r²SCAN predicts that Fr2MnH5 [I4mm] has a calculated min. direct gap of 2.30 eV and a calculated Eg (with SOC) of 2.22 eV.
HSE gives BeRbH₃ [P2₁/c, monoclinic] a calculated min. direct gap of 5.42 eV and a calculated Eg (with SOC) of 5.42 eV.
r2SCAN+rVV10 predicts that ThMnTe₃ [Cmcm, orthorhombic] has a calculated min. direct gap of 0.77 eV and a calculated Eg (with SOC) of 0.18 eV.
HSE gives VPtSe₄ [Cm, monoclinic] a calculated min. direct gap of 1.14 eV.
HSE predicts that Rb₄GeSe₄ [P4₂/nmc, tetragonal] has a calculated min. direct gap of 2.85 eV and a calculated Eg (with SOC) of 2.80 eV.
r²SCAN predicts that Mg₂BiYO₆ [R3, rhombohedral] has a calculated min. direct gap of 2.55 eV and a calculated Eg (with SOC) of 2.38 eV.
HSE gives PdLi₃F₆ [R-3, rhombohedral] a calculated min. direct gap of 2.17 eV.
r2SCAN+U gives Mg3Ni5O8 [R-3m] a calculated min. direct gap of 3.76 eV.
HSE gives Ba3CoN2F [P4/mmm] a calculated min. direct gap of 0.27 eV.
HSE gives NH₄NiGa₂(PO₄)₃·2H₂O [C2/c, monoclinic] a calculated min. direct gap of 6.04 eV.
HSE predicts that AgLa₂CsS₄ [Cmcm, orthorhombic] has a calculated min. direct gap of 2.38 eV and a calculated Eg (with SOC) of 2.35 eV.
GW (G₀W₀@r2SCAN) gives Au₂HgF₈ [P4/mcc, tetragonal] a calculated min. direct gap of 4.95 eV, a spectral weight of the quasiparticle peak at the VBM of 0.76, a spectral weight of the quasiparticle peak at the CBM of 0.79, a calculated Eg (with SOC) of 4.81 eV and a calculated min. direct gap (incl. SOC) of 4.81 eV.
HSE gives SnBa₃Te₄ [P4/mmm, tetragonal] a calculated min. direct gap of 1.39 eV, a calculated Eg (with SOC) of 1.23 eV and a calculated min. direct gap (incl. SOC) of 1.23 eV.
HSE predicts that SnNaCsF₆ [P312, trigonal] has a calculated min. direct gap of 7.83 eV, a calculated Eg (with SOC) of 7.79 eV and a calculated min. direct gap (incl. SOC) of 7.79 eV.
HSE gives arsenic trisulfide [C2/m, monoclinic] a calculated min. direct gap of 1.56 eV and a calculated Eg (with SOC) of 1.43 eV. Measurements on As2S3 (amorphous) find an optical gap of 2.27 eV. Measurements on As2S3 (phase not stated) find a smallest direct gap of 2.8 eV (single crystal, absorption).
HSE gives TlCu2OsCl8 [P-1] a calculated min. direct gap of 0.67 eV.
HSE predicts that PaCrTl₂Se₄ [P2/m, monoclinic] has a calculated min. direct gap of 0.42 eV.
r2SCAN+rVV10 predicts that C₉H₁₉BN₄O₅ [Cc, monoclinic] has a calculated min. direct gap of 4.61 eV.
HSE gives WUTlO₆ [Imma, orthorhombic] a calculated min. direct gap of 2.58 eV.
r²SCAN predicts that Rb₂SbO₆H₅ [P-1, triclinic] has a calculated min. direct gap of 3.87 eV and a calculated Eg (with SOC) of 3.85 eV.
HSE predicts that perovskite LuGaO3 [Pnma] has a calculated min. direct gap of 5.74 eV and a calculated Eg (with SOC) of 5.69 eV.
r²SCAN gives BaK₄Si₃O₉ [Ama2, orthorhombic] a calculated min. direct gap of 5.03 eV.
HSE gives FeFrS₂ [C2/c, monoclinic] a calculated min. direct gap of 2.83 eV and a calculated Eg (with SOC) of 2.58 eV.
HSE predicts that silver hexafluoroarsenate [Fm-3m, cubic] has a calculated min. direct gap of 4.07 eV and a calculated Eg (with SOC) of 3.98 eV.